Simulation summary

Crystal  Symmetry  System  Theory  Result
D022 niobium trialuminide  -  W_{Al} center (site 2 of 2), 1 in 27  r2SCAN+rVV10  substitution energy E_sub 2.78 eV
MoW₃V₃(100) surface  #2  9.2 Å film  DFT (PBEsol)  average DOS within approximately ±0.2 eV of the Fermi level 0.774 states/eV per atom
MnRhPtAl  F-43m  (110) surface, 8.6 Å film  HLE17  average DOS within approximately ±0.2 eV of the Fermi level 0.509 states/eV per atom; spin polarization near EF -5.86 %; largest local spin magnetic moment μ_spin 4.315 μ_B
LaMg₉Ca₂  #12  Cu_{Mg} center (site 3 of 3), 1 in 27  SOGGA11  average DOS within approximately ±0.4 eV of the Fermi level 0.672 states/eV per atom